Computed values

According to r²SCAN, an O atom (bonded to 1 In, 2 Ga and 1 Zn; 3.47 Å from the defect) at interstitial H (charge -1; as a hydroxyl; nearest metals Ga at 2.5 Å, Ga at 2.5 Å, Zn at 2.6 Å, Zn at 3.0 Å and In at 3.3 Å) in InGaZnO4 in the amorphous state (remark: such values missed their lab check; a learned potential made the glass; it may ionize in a larger cell; metals trap two of the electrons, and in HSE06 such forms are almost never as stable as charge +1; includes a lasting rearrangement of the glass) has a ¹⁷O NMR quadrupolar coupling parameter C_Q of 2.88 MHz and an asymmetry ηQ of the quadrupole coupling tensor of 0.56.